Simulation summary

1. low-density a-InGaZnO₄ (ρ = 4.75 g/cm³), Ga atom (bonded to 4 O at 1.81 to 1.91 Å) (the lower in coupling of 2 such), melt-quench model no. 1, without defects: r2SCAN meta-GGA (remark: such values missed their lab check; a learned potential made the glass) quadrupole interaction constant C_Q of the ⁷¹Ga nucleus -21.0 MHz, asymmetry parameter η of the electric field gradient tensor 0.54